Simulation summary

V2CSn (space group Ama2)
functional: r2SCAN
enthalpy of formation: 0.55 eV atom⁻¹